DFT results

crystal	space group	system	method	remark	result
single Co atom adsorbed on monolayer 1T-SnS$_{2}$	-	not restricted to non-reactive adsorption	r2SCAN+rVV10	this method missed its lab check; it reacts with the surface, and a lower structure may well be missing	binding energy against the free atom (positive if bound) 3.97 eV
amorphous In-Ga-Zn oxide (In:Ga:Zn = 10:1:1)	-	H atom (neighbours In at 1.94 Å (which has 5 O), In at 1.95 Å (5 O); nearest O at 2.54 and 2.61 Å) at an O vacancy holding two H (charge 0; as two H on metals; the missing O was bonded to 3 In and 1 Zn; nearest metals In at 2.1 Å, In at 2.2 Å, Zn at 2.3 Å, In at 3.1 Å and In at 3.2 Å)	LAK on r2SCAN geometries	such values missed their lab check, which had only other elements; a learned potential made the glass	quadrupole coupling C_Q of ²H 0.038 MHz; field-gradient asymmetry η 0.71
the gas-phase dissociation InMeI⁺ → InMe⁺ + I	-	-	ωB97M-V//ωB97X-D3(BJ)	not checked against measurements	dissociation energy at 0 K 2.34 eV
4H-SiC	-	pair made of a carbon vacancy and hydrogen in an interstitial position, 4H, q = -1, C1 defect symmetry	PBEsol at r2SCAN's lattice	-	mean distance from H to 2 Si neighbours (for the defect's H, 96-site cell) 1.630 Å
the reaction cyclo[CCCH2CH2CHCHCH2CH2]* → cyclo[CCCH2CH2CHCHCH2CH]* + H* on Ru(0001)	-	-	rev-vdW-DF2	this method missed its lab check	activation barrier from the adsorbed reactant 0.29 eV
H/Si(100)-(2×1) with H-Si-Si-H dimers	-	etch step (*Si)2(*SiH)SiF + HF(g) + H2O(g) → (*Si)(*SiH)SiF2 + *SiH + H2O(g) (HF breaking the Si-Si back bond, with H2O as the proton's relay; biaxially strained by -2%), computational cell spanning 1.14 nm² in the surface plane	HSE06-D3(BJ)//r2SCAN+rVV10	r2SCAN+rVV10 missed its lab check on barriers; a higher saddle may lie on the way; the saddle covers only a later part of the step	activation barrier (from the adsorbed state) 1.43 eV; transition-state energy (relative to the separated reactants) 0.65 eV
non-crystalline Al$_{2}$O$_{3}$ with 7.2 surface OH groups per square nanometer	-	tricarbonyl(cycloheptatriene)molybdenum adsorbed on a full inhibitor layer of bis(dimethylamino)dimethylsilane (bound by SiMe2(NMe2)2 + H* → SiC4H12N* + C2H7N; 1.8 per nm²), cell footprint 1.11 nm²	optB88-vdW//r2SCAN+rVV10	not checked against measurements; one patch of a glass that a learned potential made; the slab has a lower form	molecular adsorption energy (negative if bound) -0.86 eV
amorphous InGaZnO_x (In/Ga/Zn molar ratio 3/1/2)	-	Zn atom (bonded to 3 O; to 4 O without the defect; 1.84 Å from the defect) at an O vacancy (charge 0; the missing O was bonded to 1 In, 1 Ga and 2 Zn; nearest metals In at 1.4 Å, Zn at 1.8 Å, Zn at 2.6 Å, Ga at 3.0 Å and Ga at 3.6 Å)	LAK on r2SCAN geometries	such values missed their lab check; a learned potential made the glass	quadrupole coupling C_Q of ⁶⁷Zn 10.2 MHz
a bilayer of MoSSe (S-Mo-Se from the bottom) on MoSe2 in AbA AbA stacking	-	sites lettered from the bottom, anions in capitals, strained to a common lattice	HSE06-D3(BJ) on r2SCAN+rVV10 geometries	not checked against measurements	electrostatic potential step (vacuum above minus below) 743.0 mV
F loss from AlF$_{2}$I⁺ to give AlFI⁺ in the gas phase	-	-	ωB97M-V//ωB97X-D3(BJ)	not checked against measurements	dissociation energy at 0 K 4.13 eV
surface dissociation step Ti(NH$_{3}$)Cl$_{4}$* + * → Ti(NH$_{3}$)Cl$_{3}$* + Cl* on N/Ti-terminated TiN(100)	-	-	harmonic transition-state theory on RPBE//rev-vdW-DF2	a lower minimum than the products' lies just after the saddle	log10 of the backward rate constant in s⁻¹ (300 °C, per site at unit coverages) 10.3
CaAuIn	Pnma	r2SCAN structure, axes b < a < c	LAK	-	ballistic conductance per area (across the (001) plane) 0.343 ×10¹⁵ S/m²; ballistic conductance per area (across the (100) plane) 0.253 ×10¹⁵ S/m²; ballistic conductance per area (across the (010) plane) 0.383 ×10¹⁵ S/m²; ballistic conductance per area (across the (110) plane) 0.356 ×10¹⁵ S/m²; ballistic conductance per area (across the (101) plane) 0.313 ×10¹⁵ S/m²; ballistic conductance per area (across the (011) plane) 0.385 ×10¹⁵ S/m²
bare Mo(110) surface relative to amorphous SiO$_{2}$ with 4.1 OH nm⁻²	-	initial uptake of Mo(CO)6 after the inhibitor benzotriazole (100 Pa; a full layer wherever it stays), precursor gas at 10 Pa	transition-state theory on r2SCAN+rVV10 (no better than guessing on published processes)	this method missed its lab check on sticking probabilities; first steps on ideal surfaces, not a film's selectivity; one patch of a glass that a learned potential made; the slab has a lower form; this approach missed its lab check on selectivity; uptake on Mo(110) is rough; uptake on SiO2 may be too low	log10 of the uptake rate on Mo(110) over that on SiO2 (150 °C) 9.9; log10 of the uptake rate on Mo(110) over that on SiO2 (250 °C) 11.5
an isolated pair of neutral In and Pt atoms	-	lowest electronic state found, classical scattering by the repulsive part of the potential, by centre-of-mass energy	scalar-relativistic MP2	not checked against measurements	momentum-transfer cross section (at 100 eV) 5.62 Å²; momentum-transfer cross section (at 300 eV) 3.72 Å²
gas-phase abstraction Ru(C6H6)(chd) + H → Ru(cyclo[CH2CHCHCHCHCH])(C6H6) + H2	-	chd: 1,3-cyclohexadiene	ωB97X-D3(BJ)	-	reaction entropy at 298 K and 1 bar 22.5 J/(mol K); zero-point contribution to the reaction enthalpy -9.9 kJ/mol
cod adsorbed on Ir(211)	-	cod: 1,5-cyclooctadiene	RPBE//rev-vdW-DF2	the same calculation in rev-vdW-DF2 missed its lab check	adsorption energy (negative if bound) -1.50 eV; formation energy (against CH4(g) and H2(g)) 7.80 eV